{"formula": "talc-1A (Mg3Si4O10(OH)2)", "xc": "r2SCAN+rVV10 and r2SCAN", "position of the strongest infrared absorption band [cm-1]": 1026, "absolute infrared intensity of the most intense band [km/mol]": 2603, "sum of infrared (IR) band intensities [km/mol]": 13409, "highest LO frequency of the IR-active modes [cm-1]": 3823}
{"formula": "tin sesquioxide", "sg": "C2/m", "xc": "r2SCAN+rVV10 and r2SCAN", "position of the strongest infrared absorption band [cm-1]": 406, "absolute infrared intensity of the most intense band [km/mol]": 932, "sum of infrared (IR) band intensities [km/mol]": 3952, "highest LO frequency of the IR-active modes [cm-1]": 705}
{"formula": "Ag2MgScF7", "sg": "Imm2", "xc": "DFT (r2SCAN)", "position of the strongest infrared absorption band [cm-1]": 416, "absolute infrared intensity of the most intense band [km/mol]": 684, "sum of infrared (IR) band intensities [km/mol]": 3215, "highest LO frequency of the IR-active modes [cm-1]": 605}
{"formula": "BaZn(SO4)2", "sg": "P-3", "xc": "DFT (r2SCAN)", "position of the strongest infrared absorption band [cm-1]": 1111, "absolute infrared intensity of the most intense band [km/mol]": 3894, "sum of infrared (IR) band intensities [km/mol]": 7149, "highest LO frequency of the IR-active modes [cm-1]": 1213}